DFT results

r²SCAN+DMFT at 600 K gives Al₂O₁₅Ti₇ (space group No. 12) a resistivity's change with a tenth of the assumed scattering rate of 65 %.

r²SCAN+rVV10 predicts that InGa4Sb5 (space group Imm2) has a lattice thermal conductivity along a at 300 K by the Boltzmann equation in r2SCAN of 17.94 W/(m K), a lattice thermal conductivity along b at 300 K by the Boltzmann equation in r2SCAN of 13.62 W/(m K), a lattice thermal conductivity along c at 300 K by the Boltzmann equation in r2SCAN of 15.10 W/(m K), a free path beyond which half of the heat is carried at 300 K by the Boltzmann equation in r2SCAN of 357.4 nm, a mean lattice thermal conductivity with one isotope of each element at 300 K by the Boltzmann equation in r2SCAN of 15.72 W/(m K) and a share of the heat-carrying phonons' scattering that is by four-phonon collisions at 300 K by the Boltzmann equation in r2SCAN of 16.1 %. Experiment gives Ga0.8In0.2Sb (alloy, F-43m) a thermal conductivity of 0.068 W/(cm K) (polycrystal, 300 K).

r²SCAN gives CaZnF4 (space group I41/a) a density of 3.97 g/cm³, an energy above competing phases of 13 meV/atom and a cohesive energy of 4.58 eV/atom.

r²SCAN predicts that BiCaCu (space group No. 194) (remark: only rough, in a semimetal) has a ratio of the second-greatest to the greatest of the three principal plasma energies of 1.